Simulation summary

* tetragonal Hf1 O6 Sr2 Ti1 (P4/mmm), -1.5% uniaxial deformation along [100]: PBEsol volume per atom 13 Å³/atom
* hexagonal K3 Mn1 O4 Rb3 (P63mc): PBE+U largest single-site spin moment (m_max) 4.500 μ_B
* monoclinic Pd1 Se4 Zr1 (P2/m), -1.2% uniaxial deformation along [001]: LDA DOS near EF (about ±0.2 eV) 0.327 states/eV per atom, strain energy per atom 0.640 meV per atom, uniaxial tensile stress (negative in compression) -0.679 GPa
* In3AlP3As (Aem2), +1% uniaxial strain along [010]: GLLB-SC theoretical bandgap energy 1.9 eV
* cubic As1 Cs3 (Fm-3m): PBE electron effective mass m* 0.15 m_0
* monoclinic Al8 Ga1 In1 Sb10 (Cm): PBE heat of formation -0.2 eV per atom
* alpha-PbO2-type MgH2, (001) biaxial strain, ε = +1%: SevenNet-l3i5 (machine-learned potential) strain energy per atom 0.529 meV per atom, mean in-plane normal stress in the tension-positive convention 0.835 GPa
* orthorhombic As1 Cl1 Cu1 In1 (I212121): PET-MAD-S 1.6 (machine-learned potential) lowest zone-centre optic mode frequency (negative when imaginary) 30.96 1/cm
* trigonal Hf1 Mo1 P2 (P-3m1): LDA volume per atom 15 Å³/atom
* Ti2Pt2SiGe (P-4m2), -2.4% uniaxial strain along [100]: PBEsol theoretical smallest direct gap 0.742 eV
* orthorhombic Ba3 O9 Ti2 Zr1 (Cmmm), +1.6% uniaxial deformation along [100]: PBE harmonic average of the effective mass of holes over crystal directions 1.335 m_0, strain energy per atom 2.574 meV per atom, uniaxial tensile stress (negative in compression) 3.901 GPa
* Pb2HfTiO6 (Fm-3m): SevenNet-0 (machine-learned potential) (remark: without LO-TO splitting) top zone-centre optical mode 797 1/cm
* Cs3Sb2I9 (P-3m1), +0.8% biaxial strain in the (0001) plane: SevenNet-l3i5 (machine-learned potential) strain energy per atom 0.197 meV per atom, mean in-plane normal stress in the tension-positive convention 0.075 GPa
* tetragonal In2 Pt8 Te1 (P4/mmm), (001) biaxial strain, ε = -1.5%: MACE-MPA-0 (machine-learned potential) strain energy per atom 3.863 meV per atom, mean in-plane normal stress in the tension-positive convention -2.444 GPa
* SnSiC2 (P-4m2), +0.5% biaxial strain in the (100) plane: PBEsol lowest zone-centre optic mode frequency (negative when imaginary) 229.5 1/cm, ε∞ (isotropic average) 8.552, long-wavelength index of refraction (isotropic average) 2.924
* BaBi2Pb (P4/mmm): r2SCAN+rVV10 theoretical bandgap energy 0.0 eV